First-principles data

formula & system & method & dipole moment [D] \\
\hline
gaseous GeH3(iPr) & name: isopropylgermane & ωB97M-V without VV10//ωB97X-D3(BJ) & 0.86 \\